Calculated properties

* monoclinic In3Ga4AlSb8 (Cm), neutral Al-on-In antisite (site 2 of 3), 48-atom cell, chemical potentials of the pure elements: DFT-PBEsol formation energy E_f -0.18 eV